{"formula": "hexagonal lanthanum sesquioxide", "sg": "P-3m1", "case": "Co atom occupying a La lattice site (CoLa), charge -2, spin 1, about C1 symmetry, nucleus: La with 7 O at 2.33 to 2.99 Å, 3.43 Å from the atom with the most spin, mean of 2 alike", "xc": "PBEsol on HSE06 geometries", "remark": "hardly checked against measurements for such a metal; the isotropic part lacks core polarization", "¹³⁹La isotropic hyperfine coupling constant [MHz]": -1.89, "anisotropic ¹³⁹La hyperfine coupling constant b (A∥ = a + 2b) [MHz]": -0.34}